Computed values

Within r2SCAN, CuZn3 (Cmcm) is found to have a L* of 81, a color coordinate a* of -6, a CIELAB b* of -9 and a CIELAB chroma of 11. VPd5P (P4/mmm) was studied in r2SCAN, where its L* equals 82, its color coordinate a* equals -2, its CIELAB b* equals 3 and its CIELAB chroma equals 4. La2Te (Cmcm) was studied in r2SCAN+rVV10, where its L* equals 78, its color coordinate a* equals -2, its CIELAB b* equals 28 and its CIELAB chroma equals 28. LaYRhZn (F-43m) was studied in r2SCAN, where its L* equals 69, its color coordinate a* equals -1, its CIELAB b* equals -5 and its CIELAB chroma equals 5. Within r2SCAN, CaCuIn5 (P4/mmm) is found to have a L* of 90, a color coordinate a* of -1, a CIELAB b* of 4 and a CIELAB chroma of 4. Within r2SCAN, Sr3AgAl4 (Pmmn) is found to have a L* of 78, a color coordinate a* of 0.00, a CIELAB b* of 5 and a CIELAB chroma of 5. Mo2RhIr (Pmm2) was studied in r2SCAN, where its L* equals 82, its color coordinate a* equals -1, its CIELAB b* equals -3 and its CIELAB chroma equals 3. Y2Pt6P (R-3m) was studied in r2SCAN, where its L* equals 81, its color coordinate a* equals 0.00, its CIELAB b* equals 2 and its CIELAB chroma equals 2. Within r2SCAN, Fe2PtAu (P4/mmm) is found to have a L* of 82, a color coordinate a* of 1, a CIELAB b* of 7 and a CIELAB chroma of 7. Within r2SCAN, C14 MgCo2 is found to have a L* of 83, a color coordinate a* of 0.00, a CIELAB b* of -2 and a CIELAB chroma of 2. Within r2SCAN, Mg2RhIn (I-4m2) is found to have a L* of 78, a color coordinate a* of -1, a CIELAB b* of 1 and a CIELAB chroma of 1. LaYbZn2 (Fm-3m) was studied in r2SCAN, where its L* equals 80, its color coordinate a* equals 2, its CIELAB b* equals -9 and its CIELAB chroma equals 9.